Calculated properties

Compound	Space group	System	Theory	Result
HfFeRhAl	-	slab cut parallel to the (110) plane, film thickness ~9 Å	HSE12	electronic density of states near the Fermi level (within about 0.2 eV) 0.214 states/eV per atom; spin polarisation near the Fermi level 26.28 %; maximum local spin moment 2.648 Bohr magnetons
TiMoC	R3m	B replacing C (site 2 of 2), 1 out of 8	PBEsol	electronic density of states near the Fermi level (within about 0.4 eV) 0.751 states/eV per atom